triclinic K$_{4}$CuIn$_{5}$Se$_{10}$ (P$\bar{1}$, no. 2) | r²SCAN+rVV10 | mass per unit volume: 4.68 g cm⁻³ | formation energy with respect to competing phases: 40 meV atom⁻¹ | cohesive energy: 3.36 eV atom⁻¹
Cs3KNa2Y2(O2)F10 (C2/c), element: O | the Bethe-Salpeter equation for an X-ray absorption spectrum (on r²SCAN's bands) | O K-edge XANES first-peak cross section (BSE): 5.78 Mb
orthorhombic KAg$_{5}$Si$_{3}$O$_{9}$ (P2$_{1}$2$_{1}$2$_{1}$, no. 19) | r²SCAN | cell volume per atom: 14 Å3/atom
Cs6O (I4/mmm), (103) surface | r²SCAN (remark: perhaps lowered by a distortion) | γ$_{surf}$: 0.1 J/m²
tetragonal HgZnGeS$_{4}$ (I$\bar{4}$, no. 82), (001) surface, another cut | r²SCAN+rVV10 | γ$_{surf}$: 0.6 J/m²
Rb2Te2 (Pbam) | r²SCAN+rVV10 with independent particles and HSE06's gap, at long wavelengths | long-wavelength birefringence in the independent-particle approximation: 0.516 | static refractive index in the independent-particle approximation: 2.29
hexagonal WO$_{3}$ (tungsten trioxide) (P6$_{3}$/m, no. 176) | r²SCAN+U | bulk modulus: 49 GPa [experimental value: WO3 (P21/c): bulk modulus = 27 GPa]
tetragonal MgTaNb$_{2}$O$_{3}$ (P4/mmm, no. 123) | r²SCAN | cell volume per atom: 12 Å3/atom
orthorhombic Ba$_{2}$Fe$_{4}$OS$_{5}$ (Pmc2$_{1}$, no. 26) | r²SCAN | mass per unit volume: 4.36 g cm⁻³ | cohesive energy: 4.69 eV atom⁻¹
monoclinic Al$_{2}$SnO$_{5}$ (Cm, no. 8), temperature: 300, grain: 20 | PBEsol | largest principal value of the PBEsol BTE lattice thermal conductivity tensor at 300 K: 33.89 W/(m K) | average κ$_{L}$ at 300 K without isotope scattering (PBEsol, phonon BTE): 20.74 W/(m K) | 4ph share of the total scattering rate of heat-carrying phonons in a PBEsol phonon BTE calculation at 300 K: 5.6 % | MFP above which phonons contribute half of κ$_{L}$ at 300 K from the Boltzmann transport equation with PBEsol: 57.8 nm | a-axis lattice thermal conductivity at 300 K (BTE, PBEsol): 12.37 W/(m K) | lattice thermal conductivity along the b axis at 300 K from the Boltzmann transport equation with PBEsol: 33.89 W/(m K)
tetragonal SrV$_{4}$O$_{9}$ (P4/n, no. 85), element: Sr | a learned potential, harmonic, on a structure that the potential relaxed and DFT didn't | lowest zone-center optical phonon frequency (MLIP, imaginary shown as negative): 99 cm⁻¹ | highest Γ-point phonon frequency without LO-TO splitting (machine-learning potential): 1018 cm⁻¹ | MLIP-predicted frequency of the softest cell-doubling mode (negative for an unstable mode): 43 cm⁻¹ | largest imaginary phonon frequency from a machine-learning potential (given as negative, 0 if none): 0 cm⁻¹ | phonon ω$_{max}$ (MLIP): 1055 cm⁻¹ | average phonon frequency from a machine-learning interatomic potential: 403 cm⁻¹
orthorhombic MgNiAl$_{2}$ (Cmcm, no. 63) | r²SCAN, Reuss's bound at 300 K | r2SCAN Reuss-averaged bulk modulus at 300 K: 88.2 GPa
TbFe6Ge4 (R-3m, no. 166), (01-12)-oriented surface | r²SCAN | work function: 4.7 eV
monoclinic As$_{4}$S$_{4}$ (tetraarsenic tetrasulfide) (P2$_{1}$/c, no. 14) | HSE06+D3 | calculated direct band gap: 2.52 eV | mass per unit volume: 3.84 g cm⁻³ | formation energy with respect to competing phases: 26 meV atom⁻¹ [experimental value: density = 3.5 g/cm³]
rhombohedral Al$_{2}$VS$_{4}$ (R$\bar{3}$m, no. 166) | HSE06 | calculated band-gap energy: 1.8 eV
Ba3Ga3N5 (P-1) | the Wannier-Mott model (on r²SCAN's masses and permittivity) | exciton binding energy E$_{b}$ (Wannier–Mott model): 0.071 eV | exciton Bohr radius (Wannier-Mott model): 16.0 angstrom